First-principles data

Within r2SCAN, Ca5Ag2Au (space group I4/mcm) is found to have a plasma frequency of 3.19 eV, an rms Fermi velocity ⟨v_F²⟩^(1/2) of 4.18 ×10⁵ m/s, a product of resistivity and mean free path of 21.7 ×10⁻¹⁶ Ω m², a lowest Drude plasma frequency of 2.96 eV, a ħω_p (max) of 3.30 eV and a product of resistivity and electron mean free path along the most favourable axis of 20.1 ×10⁻¹⁶ Ω m².

Within r2SCAN, Zn4Pd5Ni (space group P4/mmm) is found to have a plasma frequency of 5.21 eV, an rms Fermi velocity ⟨v_F²⟩^(1/2) of 6.44 ×10⁵ m/s, a product of resistivity and mean free path of 13.9 ×10⁻¹⁶ Ω m², a lowest Drude plasma frequency of 4.96 eV, a ħω_p (max) of 5.67 eV and a product of resistivity and electron mean free path along the most favourable axis of 11.7 ×10⁻¹⁶ Ω m².

Within r2SCAN, YSc4In15 (space group P4/mmm) is found to have a plasma frequency of 5.64 eV, an rms Fermi velocity ⟨v_F²⟩^(1/2) of 7.47 ×10⁵ m/s, a product of resistivity and mean free path of 12.7 ×10⁻¹⁶ Ω m², a lowest Drude plasma frequency of 5.61 eV, a ħω_p (max) of 5.71 eV and a product of resistivity and electron mean free path along the most favourable axis of 12.6 ×10⁻¹⁶ Ω m².

Within r2SCAN, InY8 (space group I4/mmm) is found to have a plasma frequency of 2.01 eV, an rms Fermi velocity ⟨v_F²⟩^(1/2) of 2.38 ×10⁵ m/s, a product of resistivity and mean free path of 32.1 ×10⁻¹⁶ Ω m², a lowest Drude plasma frequency of 1.68 eV, a ħω_p (max) of 2.55 eV and a product of resistivity and electron mean free path along the most favourable axis of 21.5 ×10⁻¹⁶ Ω m².

Sr2NiAs2 (space group C2/m) was studied in r2SCAN, where its plasma frequency equals 2.30 eV, its rms Fermi velocity ⟨v_F²⟩^(1/2) equals 3.11 ×10⁵ m/s, its product of resistivity and mean free path equals 32.4 ×10⁻¹⁶ Ω m², its lowest Drude plasma frequency equals 0.93 eV, its ħω_p (max) equals 3.48 eV and its product of resistivity and electron mean free path along the most favourable axis equals 16.6 ×10⁻¹⁶ Ω m².

Ga3InPd4Y2 (space group P-4m2) was studied in r2SCAN, where its plasma frequency equals 4.78 eV, its rms Fermi velocity ⟨v_F²⟩^(1/2) equals 5.58 ×10⁵ m/s, its product of resistivity and mean free path equals 12.7 ×10⁻¹⁶ Ω m², its lowest Drude plasma frequency equals 3.95 eV, its ħω_p (max) equals 5.15 eV and its product of resistivity and electron mean free path along the most favourable axis equals 10.7 ×10⁻¹⁶ Ω m².

Within r2SCAN, Ir12TaTi3 (space group P4/mmm) is found to have a plasma frequency of 5.28 eV, an rms Fermi velocity ⟨v_F²⟩^(1/2) of 5.30 ×10⁵ m/s, a product of resistivity and mean free path of 10.0 ×10⁻¹⁶ Ω m², a lowest Drude plasma frequency of 4.89 eV, a ħω_p (max) of 5.46 eV and a product of resistivity and electron mean free path along the most favourable axis of 9.30 ×10⁻¹⁶ Ω m².

Within r2SCAN, Pd6Sb2Se (space group P-62m) is found to have a plasma frequency of 4.33 eV, an rms Fermi velocity ⟨v_F²⟩^(1/2) of 4.28 ×10⁵ m/s, a product of resistivity and mean free path of 12.7 ×10⁻¹⁶ Ω m², a lowest Drude plasma frequency of 4.27 eV, a ħω_p (max) of 4.35 eV and a product of resistivity and electron mean free path along the most favourable axis of 11.4 ×10⁻¹⁶ Ω m².

Within r2SCAN, Mg2Rh3Bi (space group P-3m1) is found to have a plasma frequency of 3.50 eV, an rms Fermi velocity ⟨v_F²⟩^(1/2) of 4.48 ×10⁵ m/s, a product of resistivity and mean free path of 20.7 ×10⁻¹⁶ Ω m², a lowest Drude plasma frequency of 3.33 eV, a ħω_p (max) of 3.82 eV and a product of resistivity and electron mean free path along the most favourable axis of 19.6 ×10⁻¹⁶ Ω m².

Within r2SCAN, Sn3AlIr4Y2 (space group P-4m2) is found to have a plasma frequency of 3.72 eV, an rms Fermi velocity ⟨v_F²⟩^(1/2) of 4.10 ×10⁵ m/s, a product of resistivity and mean free path of 16.2 ×10⁻¹⁶ Ω m², a lowest Drude plasma frequency of 2.83 eV, a ħω_p (max) of 4.09 eV and a product of resistivity and electron mean free path along the most favourable axis of 14.1 ×10⁻¹⁶ Ω m².

Al8Ni4Y (space group I4/mmm) was studied in r2SCAN, where its plasma frequency equals 4.28 eV, its rms Fermi velocity ⟨v_F²⟩^(1/2) equals 5.44 ×10⁵ m/s, its product of resistivity and mean free path equals 15.9 ×10⁻¹⁶ Ω m², its lowest Drude plasma frequency equals 3.96 eV, its ħω_p (max) equals 4.44 eV and its product of resistivity and electron mean free path along the most favourable axis equals 15.2 ×10⁻¹⁶ Ω m².

Within r2SCAN+rVV10, IrRhSr2Ge2 (space group Ibam) is found to have a plasma frequency of 3.20 eV, an rms Fermi velocity ⟨v_F²⟩^(1/2) of 4.53 ×10⁵ m/s, a product of resistivity and mean free path of 22.5 ×10⁻¹⁶ Ω m², a lowest Drude plasma frequency of 2.80 eV, a ħω_p (max) of 3.82 eV and a product of resistivity and electron mean free path along the most favourable axis of 16.3 ×10⁻¹⁶ Ω m².

Within r2SCAN, In3Cu2Ba (space group P6/mmm) is found to have a plasma frequency of 5.33 eV, an rms Fermi velocity ⟨v_F²⟩^(1/2) of 8.37 ×10⁵ m/s, a product of resistivity and mean free path of 15.1 ×10⁻¹⁶ Ω m², a lowest Drude plasma frequency of 5.22 eV, a ħω_p (max) of 5.55 eV and a product of resistivity and electron mean free path along the most favourable axis of 13.8 ×10⁻¹⁶ Ω m².

Within r2SCAN, Pd4LaAs2 (space group P4_2/mnm) is found to have a plasma frequency of 3.67 eV, an rms Fermi velocity ⟨v_F²⟩^(1/2) of 4.05 ×10⁵ m/s, a product of resistivity and mean free path of 16.0 ×10⁻¹⁶ Ω m², a lowest Drude plasma frequency of 3.01 eV, a ħω_p (max) of 4.72 eV and a product of resistivity and electron mean free path along the most favourable axis of 10.2 ×10⁻¹⁶ Ω m².

Within r2SCAN, Ga2InMg6 (space group Immm) is found to have a plasma frequency of 4.88 eV, an rms Fermi velocity ⟨v_F²⟩^(1/2) of 7.36 ×10⁵ m/s, a product of resistivity and mean free path of 16.2 ×10⁻¹⁶ Ω m², a lowest Drude plasma frequency of 4.64 eV, a ħω_p (max) of 5.26 eV and a product of resistivity and electron mean free path along the most favourable axis of 13.9 ×10⁻¹⁶ Ω m².

Ga5Rh3Y2 (space group Ibam) was studied in r2SCAN, where its plasma frequency equals 2.51 eV, its rms Fermi velocity ⟨v_F²⟩^(1/2) equals 3.45 ×10⁵ m/s, its product of resistivity and mean free path equals 28.8 ×10⁻¹⁶ Ω m², its lowest Drude plasma frequency equals 2.25 eV, its ħω_p (max) equals 2.63 eV and its product of resistivity and electron mean free path along the most favourable axis equals 25.9 ×10⁻¹⁶ Ω m².

Co2YCaSi4 (space group Amm2) was studied in r2SCAN, where its plasma frequency equals 4.33 eV, its rms Fermi velocity ⟨v_F²⟩^(1/2) equals 4.76 ×10⁵ m/s, its product of resistivity and mean free path equals 13.3 ×10⁻¹⁶ Ω m², its lowest Drude plasma frequency equals 2.59 eV, its ħω_p (max) equals 5.24 eV and its product of resistivity and electron mean free path along the most favourable axis equals 9.00 ×10⁻¹⁶ Ω m².

Within r2SCAN, AlPdZr6 (space group I4/mmm) is found to have a plasma frequency of 3.09 eV, an rms Fermi velocity ⟨v_F²⟩^(1/2) of 2.96 ×10⁵ m/s, a product of resistivity and mean free path of 16.9 ×10⁻¹⁶ Ω m², a lowest Drude plasma frequency of 2.47 eV, a ħω_p (max) of 3.36 eV and a product of resistivity and electron mean free path along the most favourable axis of 14.4 ×10⁻¹⁶ Ω m².

Within r2SCAN, Al3Pt4Ca2Ge (space group P-4m2) is found to have a plasma frequency of 4.40 eV, an rms Fermi velocity ⟨v_F²⟩^(1/2) of 5.28 ×10⁵ m/s, a product of resistivity and mean free path of 14.2 ×10⁻¹⁶ Ω m², a lowest Drude plasma frequency of 3.02 eV, a ħω_p (max) of 4.95 eV and a product of resistivity and electron mean free path along the most favourable axis of 11.0 ×10⁻¹⁶ Ω m².

MgPt2Si (space group Cmcm) was studied in r2SCAN, where its plasma frequency equals 5.22 eV, its rms Fermi velocity ⟨v_F²⟩^(1/2) equals 8.58 ×10⁵ m/s, its product of resistivity and mean free path equals 16.2 ×10⁻¹⁶ Ω m², its lowest Drude plasma frequency equals 4.09 eV, its ħω_p (max) equals 6.08 eV and its product of resistivity and electron mean free path along the most favourable axis equals 12.2 ×10⁻¹⁶ Ω m².

Within r2SCAN, Sc5MgPd6 (space group Immm) is found to have a plasma frequency of 4.96 eV, an rms Fermi velocity ⟨v_F²⟩^(1/2) of 5.37 ×10⁵ m/s, a product of resistivity and mean free path of 11.5 ×10⁻¹⁶ Ω m², a lowest Drude plasma frequency of 4.60 eV, a ħω_p (max) of 5.60 eV and a product of resistivity and electron mean free path along the most favourable axis of 9.45 ×10⁻¹⁶ Ω m².

Zn3YCa2 (space group P4/mmm) was studied in r2SCAN, where its plasma frequency equals 4.82 eV, its rms Fermi velocity ⟨v_F²⟩^(1/2) equals 5.93 ×10⁵ m/s, its product of resistivity and mean free path equals 13.0 ×10⁻¹⁶ Ω m², its lowest Drude plasma frequency equals 4.28 eV, its ħω_p (max) equals 5.07 eV and its product of resistivity and electron mean free path along the most favourable axis equals 11.8 ×10⁻¹⁶ Ω m².

UCe2Ba3N6 (space group C2/m) was studied in r2SCAN, where its plasma frequency equals 1.97 eV, its rms Fermi velocity ⟨v_F²⟩^(1/2) equals 2.65 ×10⁵ m/s, its product of resistivity and mean free path equals 38.9 ×10⁻¹⁶ Ω m², its lowest Drude plasma frequency equals 1.35 eV, its ħω_p (max) equals 2.35 eV and its product of resistivity and electron mean free path along the most favourable axis equals 29.0 ×10⁻¹⁶ Ω m².

Ni6Mg3Si5 (space group Pmmn) was studied in r2SCAN, where its plasma frequency equals 3.61 eV, its rms Fermi velocity ⟨v_F²⟩^(1/2) equals 3.65 ×10⁵ m/s, its product of resistivity and mean free path equals 15.1 ×10⁻¹⁶ Ω m², its lowest Drude plasma frequency equals 2.75 eV, its ħω_p (max) equals 4.74 eV and its product of resistivity and electron mean free path along the most favourable axis equals 9.35 ×10⁻¹⁶ Ω m².

In2Au3Si (space group Cmcm) was studied in r2SCAN, where its plasma frequency equals 5.60 eV, its rms Fermi velocity ⟨v_F²⟩^(1/2) equals 9.54 ×10⁵ m/s, its product of resistivity and mean free path equals 15.9 ×10⁻¹⁶ Ω m², its lowest Drude plasma frequency equals 5.39 eV, its ħω_p (max) equals 5.89 eV and its product of resistivity and electron mean free path along the most favourable axis equals 14.9 ×10⁻¹⁶ Ω m².

DyNiGe3 (space group Cmmm) was studied in r2SCAN, where its plasma frequency equals 4.14 eV, its rms Fermi velocity ⟨v_F²⟩^(1/2) equals 6.92 ×10⁵ m/s, its product of resistivity and mean free path equals 21.3 ×10⁻¹⁶ Ω m², its lowest Drude plasma frequency equals 2.57 eV, its ħω_p (max) equals 4.82 eV and its product of resistivity and electron mean free path along the most favourable axis equals 15.9 ×10⁻¹⁶ Ω m².

Within r2SCAN, Zr3Fe2Ga4 (space group C2/m) is found to have a plasma frequency of 2.00 eV, an rms Fermi velocity ⟨v_F²⟩^(1/2) of 2.36 ×10⁵ m/s, a product of resistivity and mean free path of 31.5 ×10⁻¹⁶ Ω m², a lowest Drude plasma frequency of 1.78 eV, a ħω_p (max) of 2.19 eV and a product of resistivity and electron mean free path along the most favourable axis of 26.7 ×10⁻¹⁶ Ω m².

Within r2SCAN, Ag2SrBa4 (space group P2_1/m) is found to have a plasma frequency of 1.54 eV, an rms Fermi velocity ⟨v_F²⟩^(1/2) of 2.21 ×10⁵ m/s, a product of resistivity and mean free path of 49.9 ×10⁻¹⁶ Ω m², a lowest Drude plasma frequency of 1.18 eV, a ħω_p (max) of 1.86 eV and a product of resistivity and electron mean free path along the most favourable axis of 33.8 ×10⁻¹⁶ Ω m².

Within r2SCAN, Ir2CoSc3 (space group P-3m1) is found to have a plasma frequency of 3.44 eV, an rms Fermi velocity ⟨v_F²⟩^(1/2) of 5.28 ×10⁵ m/s, a product of resistivity and mean free path of 23.2 ×10⁻¹⁶ Ω m², a lowest Drude plasma frequency of 3.14 eV, a ħω_p (max) of 3.59 eV and a product of resistivity and electron mean free path along the most favourable axis of 21.8 ×10⁻¹⁶ Ω m².

Within r2SCAN, SnGa2In9 (space group P4/mmm) is found to have a plasma frequency of 8.75 eV, an rms Fermi velocity ⟨v_F²⟩^(1/2) of 13.0 ×10⁵ m/s, a product of resistivity and mean free path of 8.88 ×10⁻¹⁶ Ω m², a lowest Drude plasma frequency of 8.38 eV, a ħω_p (max) of 8.93 eV and a product of resistivity and electron mean free path along the most favourable axis of 8.52 ×10⁻¹⁶ Ω m².

Within r2SCAN+rVV10, Ba6As2ON (space group P2_1/c) is found to have a plasma frequency of 1.70 eV, an rms Fermi velocity ⟨v_F²⟩^(1/2) of 2.80 ×10⁵ m/s, a product of resistivity and mean free path of 49.9 ×10⁻¹⁶ Ω m², a lowest Drude plasma frequency of 1.41 eV, a ħω_p (max) of 2.08 eV and a product of resistivity and electron mean free path along the most favourable axis of 35.0 ×10⁻¹⁶ Ω m².

InMgY2 (space group P4/mmm) was studied in r2SCAN, where its plasma frequency equals 3.15 eV, its rms Fermi velocity ⟨v_F²⟩^(1/2) equals 3.81 ×10⁵ m/s, its product of resistivity and mean free path equals 20.8 ×10⁻¹⁶ Ω m², its lowest Drude plasma frequency equals 2.49 eV, its ħω_p (max) equals 3.44 eV and its product of resistivity and electron mean free path along the most favourable axis equals 17.8 ×10⁻¹⁶ Ω m².